| Formula | Symmetry | Method | Remark | Result | experimental value |
|---|---|---|---|---|---|
| TaTiSi₂ | P6̄m2, No. 187 | PET-OMAD-S (machine-learned potential) | without LO-TO splitting | highest-frequency Γ mode without LO–TO splitting 431 cm⁻¹ | - |
| Mo | Im3̄m, No. 229 | PBEsol | - | elastic tensor component C44 105.2 GPa | C44 110 GPa (bcc, single crystal, 298 K) |